DFT results

Sn3S5Se in Cm
functional: HSE06+D3(BJ)
remark: doubtful
electron effective mass: 0.36 m0

Be2Cd3STe4 in Imm2
functional: HSE12s
electron effective mass: 0.17 m0

Li2BaTiO4 in I-42m
functional: r2SCAN
remark: doubtful
electron effective mass: 2.01 m0

Y4ZnSe7 in Cm
functional: PBEsol+U
electron effective mass: 0.54 m0

Ag2BaSiTeS2Se in Cm
functional: r2SCAN
electron effective mass: 0.21 m0

CaZn3O4 in Amm2
functional: PBEsol+D3(BJ)
electron effective mass: 0.24 m0

Li2BaO2 in P-3m1
functional: PBEsol
electron effective mass: 0.72 m0

PbSrF6 in R-3
functional: PBEsol+D3(BJ)
electron effective mass: 0.66 m0